DFT results

When BaZnAl3 in I-4m2 is calculated with PBEsol, the resistivity at 300 K is 22.0 μΩ cm.
We ran MACE-MPA-0 (machine-learned potential) on Zr6AlN in R-3 (remark: without LO-TO splitting) and found that its highest zone-center phonon is 444 cm-1.
Experiment gives AuAl2 (Fm-3m) a band gap of 0 eV (a metal, no gap). We ran HSE12+SOC on fluorite-type AuAl2 and found that its calculated band gap is 0.00 eV.
When orthorhombic Cs2NaLiZn2Se4 in C222, #21 is calculated with GW (G₀W₀@PBEsol), the calculated smallest direct gap is 2.905 eV.
When trigonal Cs3ClBr2 in P-3m1, #164 is calculated with MS2 (remark: doubtful: it includes the strain energy of another functional's geometry), the formation energy is -2.02 eV/atom.
We ran LDA on HfTi5N6 in P-6m2 and found that its density of states within about 0.4 eV of the Fermi level is 0.371 states/eV per atom.
We ran r2SCAN on monoclinic Pb2BiNbO6 in C2/m, #12 and found that its electron effective mass is 0.47 m_e.
When rhombohedral Sr2LaTaO6 in R-3, #148 is calculated with PBEsol, the volume is 15.0 Å³/atom.
When rutile VO2 in P4_2/mnm, #136 is calculated with LDA, the density of states within about 0.2 eV of the Fermi level is 0.692 states/eV per atom, the spin polarisation near the Fermi level is 38.92 % and the largest spin moment on one atom is 0.712 μB.
We ran HSE12s on rocksalt InP in Fm-3m, #225 and found that its density of states within about 0.2 eV of the Fermi level is 0.426 states/eV per atom and its mean Fermi velocity is 7.976 10⁵ m/s.
We ran MACE-MPA-0 (machine-learned potential) on tetragonal MgRh2Si in P4/mmm, #123 and found that its formation energy is -0.78 eV/atom.
We ran PBEsol on orthorhombic GeTiO4 in Pmmm, #47 and found that its lowest optical phonon at the zone centre (negative if imaginary) is -35.24 cm⁻¹.